bare rhodium (111) substrate, band of the antisymmetric B-F stretch of F bonded to B (one mode per cell) at the reacting site before the step F* + BF2* → BF3 (earlier: BF3 dissociates at its bond to F), cell area 1.0 nm² / rev-vdW-DF2 (remark: such values missed their lab check in r2SCAN+rVV10) / band position (harmonic approximation): 1159 cm-1
hydroxylated (-111)-oriented monoclinic ZrO2 surface with 4.5 × 10¹⁴ bridging OH/cm², band of the bend of OH bonded to Hf and two Zr (the lower in wavenumber of 2 such; one mode per cell) at the reacting site before the step O-HfCl3* + H2O → O-HfCl2(OH)* + HCl (earlier: HfCl4 binds at O-H and loses Cl as HCl), cell area 1.3 nm² / rev-vdW-DF2 (remark: such values missed their lab check in r2SCAN+rVV10) / band position (harmonic approximation): 638 cm-1
β-Si3N4(0001) with 6.0 NH2 and 6.0 NH per nm², band of the Si-N stretch of NH2 bonded to Hf and Si (the lower in wavenumber of 2 such; one mode per cell) at the reacting site after the step N-H* + HfBr4 → N-HfBr3* + HBr, 1.5 nm² cell / rev-vdW-DF2 (remark: such values missed their lab check in r2SCAN+rVV10; the product may have lower forms; less sure, as it couples to atoms that were held) / band position (harmonic approximation): 727 cm-1
bare Si(100), with buckled dimers (p(2×2)), band of the N-C stretch of CH3 bonded to N (mixed with the N-C stretch of CH2 bonded to C and N; rock of CH3 bonded to N; the higher in wavenumber of 2 such; one mode per cell) at the reacting site after the step Hf(NEtMe)4 → Hf(NEtMe)3* + NEtMe*, 1.2 nm² cell / r2SCAN+rVV10 (remark: the product may have lower forms) / band position (harmonic approximation): 1167 cm-1
hydroxylated (101) face of α-cristobalite SiO2 with 4.9 OH nm⁻² present as single silanols, band of the bend of OH bonded to Si and Sn (one mode per cell) at the reacting site before the step Sn-O-H* + HfCl4 → Sn-O-HfCl3* + HCl (earlier: SnCl4 binds at O-H and loses Cl as HCl, then H2O replaces the grafted group's Cl with OH, releasing HCl (three times)), cell area 1.6 nm² / rev-vdW-DF2 (remark: such values missed their lab check in r2SCAN+rVV10) / band position (harmonic approximation): 991 cm-1
zincblende GaAs (No. 216), carbon-selenium pair (CAs–SeAs), charge 0, Cs symmetry, local vibrational mode: the highest of 3, mainly a stretch of Ga-C / HSE06 at r2SCAN's lattice / ω_harm (64-site cell, 1 k-point): 588 cm-1
molybdenite (MoS2) (No. 194), carbon-selenium pair (CS–SeS), 2H polytype, at the measured lattice, charge 0, C3v symmetry, local vibrational mode: the 2nd highest of 3 / RPBE / harmonic wavenumber ν̃: 583 cm-1
amorphous InGaZnO4 slab bearing 6.9 OH per square nanometer of surface, band of the bend of OH bonded to In and Zn (the lower in wavenumber of 2 such; one mode per cell) at the reacting site before the step O-H* + O-SiH2(NEt2)* → (O)2SiH2* + HNEt2 (earlier: SiH2(NEt2)2 binds at O-H and loses NEt2 as HNEt2), cell area 1.2 nm² / r2SCAN+rVV10 (remark: such values missed their lab check in r2SCAN+rVV10; one small patch, and a learned potential made the glass; less sure, as it couples to atoms that were held) / band position (harmonic approximation): 610 cm-1
bare Ru(0001), band of the antisymmetric C-H stretch of CH3 bonded to N (the highest in wavenumber of 3 such; 2 modes per cell) at the reacting site after the step Ta(NMe2)5 → Ta(NMe2)4* + NMe2*, 1.0 nm² cell / PBEsol (remark: such values missed their lab check in r2SCAN+rVV10; another conformer than in r2SCAN+rVV10; the product may have lower forms) / ω_harm (intensity-weighted mean): 3030 cm-1
cubic diamond (C), arsenic-carbon pair (As(C)–C(i)), charge -1, Cs symmetry, local vibrational mode: the 5th highest of 5 found about its light atoms, mostly of atoms other than the defect's C / r2SCAN (remark: the defect has a further local mode, which wasn't calculated) / harmonic wavenumber ν̃: 1387 cm-1 / ω_harm (¹²C → ¹³C at the defect's C): 1385 cm-1
HfZrO4 (No. 7), carbon-gallium pair (CO–GaHf), polar orthorhombic phase, Hf and Zr in alternate (001) planes, charge +1, at a 4-fold site of O, C1 symmetry, local vibrational mode: the highest of 2 / r2SCAN (remark: its lab check passed, but had no case like this) / harmonic wavenumber ν̃: 939 cm-1 / ω_harm (¹²C → ¹³C at the defect's C): 914 cm-1 / harmonic vibrational frequency with ¹⁸O substituted for ¹⁶O at an O site 1.45 Å from the defect C atom: 929 cm-1
4H-SiC, silicon-silicon pair (SiC–SiC), 4H polytype, charge +2, Cs symmetry, local vibrational mode: the 3rd highest of 3, in a phonon gap / RPBE at r2SCAN's lattice (remark: its lab check passed, but had no case like this) / harmonic wavenumber ν̃: 641 cm-1
hydroxylated (001)-oriented monoclinic HfO2 surface with 7.6 × 10¹⁴ bridging OH/cm², band of the bend of OH bonded to two Hf (the highest in wavenumber of 5 such; 3 modes per cell) at the reacting site before the step O-H* + HfCl4 → O-HfCl3* + HCl, cell area 1.1 nm² / rev-vdW-DF2 (remark: such values missed their lab check in r2SCAN+rVV10) / ω_harm (intensity-weighted mean): 1105 cm-1
bixbyite Y2O3, aluminum-germanium pair (AlY–GeY), charge +1, C1 symmetry, further mode above the host's phonon bands: the 2nd highest of 3, largest on an O with 1 Ge, 3 Y and 3 O as neighbours / r2SCAN / harmonic wavenumber ν̃: 671 cm-1
clean α-Al2O3(0001) surface, gain peak (mostly the umbrella of CH3 bonded to Si; the lower in wavenumber of 2 such) in the infrared difference spectrum (after less before, reacting groups only, field normal to the surface, 20 cm-1 line width) of the step SiMe3Cl → SiMe3* + Cl*, cell area 1.4 nm² / r2SCAN+rVV10 (remark: such values missed their lab check in r2SCAN+rVV10; other bonds also changed, which the equation doesn't show; the product may have lower forms) / band position (harmonic approximation): 1265 cm-1
zincblende GaP, magnesium-nitrogen pair (MgGa–NP), charge -1, C3v symmetry, local vibrational mode: the highest of 3, 2-fold degenerate / r2SCAN / harmonic wavenumber ν̃: 519 cm-1 / ω_harm (64-site cell, 1 k-point): 524 cm-1 / harmonic frequency ω with nitrogen-15 substituted for the defect's nitrogen-14 atom: 503 cm-1
alpha-BeO, vacancy-hydrogen pair (V(Be)–H(i)), charge -1, Cs symmetry, local vibrational mode: the 3rd highest of 3, a bend or wag of H across its bond to O / PBEsol at r2SCAN's lattice (remark: its lab check passed, but had no case like this; may lie within the host's longitudinal optical band) / harmonic wavenumber ν̃: 1074 cm-1
diamond-cubic Ge (No. 227), indium-nitrogen pair (InGe–NGe), at the measured lattice, charge 0, C3v symmetry, local vibrational mode: the highest of 2, 2-fold degenerate / HSE06 / ω_harm (64-site cell, 1 k-point): 453 cm-1
AlN(10-10), with one OH on each top Al and one H on each top N, band of the Al-O stretch of O bonded to Al and Hf (mixed with the Hf-O stretch of O bonded to Al and Hf; one mode per cell) at the reacting site after the step O-H* + Hf(NMe2)4 → O-Hf(NMe2)3* + HNMe2, 0.9 nm² cell / r2SCAN+rVV10 (remark: noisy force constants; the product may have lower forms) / band position (harmonic approximation): 901 cm-1 / harmonic vibrational frequency upon H-to-D isotopic substitution: 908 cm-1
hexagonal GaN, beryllium-beryllium pair (BeGa–BeGa), charge -1, Cs symmetry, local vibrational mode: the 2nd highest of 9 / HSE06 at r2SCAN's lattice (remark: may lie within the host's longitudinal optical band) / harmonic wavenumber ν̃: 776 cm-1
bare molybdenum (110) substrate, band of the symmetric C-H stretch of CH3 bonded to C (one mode per cell) at the reacting site after the step ZnEt2 → ZnEt* + Et*, cell area 1.1 nm² / PBEsol (remark: such values missed their lab check in r2SCAN+rVV10; the product may have lower forms) / band position (harmonic approximation): 2914 cm-1
bare tungsten (110) substrate, band of the twist of CH2 bonded to C and S (mixed with the rock of CH3 bonded to C; one mode per cell) at the reacting site after the step EtSH → SEt* + H* (EtSH dissociates at a bond to H), cell area 1.1 nm² / r2SCAN+rVV10 (remark: such values missed their lab check in r2SCAN+rVV10; the product may have lower forms) / band position (harmonic approximation): 1006 cm-1 / harmonic vibrational frequency upon H-to-D isotopic substitution: 747 cm-1
rutile SnO2, nitrogen-nitrogen pair (NO–NO), charge -1, Cs but nearly C2h symmetry, local vibrational mode: the highest of 2, mainly a stretch of Sn-N / PBEsol at r2SCAN's lattice (remark: its lab check passed, but had no case like this) / harmonic wavenumber ν̃: 788 cm-1
bare iridium (111) substrate, band of the rock of CH3 bonded to Si (the highest in wavenumber of 3 such; 3 modes per cell) at the reacting site before the step SiMe3* → SiMe2* + Me* (earlier: SiMe3(NMe2) dissociates at its bond to NMe2), cell area 1.0 nm² / PBEsol (remark: such values missed their lab check in r2SCAN+rVV10) / ω_harm (intensity-weighted mean): 787 cm-1
A-La2O3, aluminum-nitrogen pair (AlLa–NO), charge -1, at a 4-fold site of O, C1 but nearly Cs symmetry, local vibrational mode: the highest of 4, shared by the defect's Al and N / r2SCAN (remark: its lab check passed, but had no case like this) / harmonic wavenumber ν̃: 700 cm-1 / harmonic frequency ω with nitrogen-15 substituted for the defect's nitrogen-14 atom: 684 cm-1 / harmonic vibrational frequency with ¹⁸O substituted for ¹⁶O at an O site 1.84 Å from the defect Al atom: 699 cm-1
zinc-blende InP (F-43m), P on In's site next to Se on P's site, charge +1, C3v symmetry, local vibrational mode: the 3rd highest of 5, mostly of atoms other than the defect's P, 2-fold degenerate, in a phonon gap / RPBE at r2SCAN's lattice (remark: its lab check passed, but had no case like this) / ω_harm (64-site cell, 1 k-point): 278 cm-1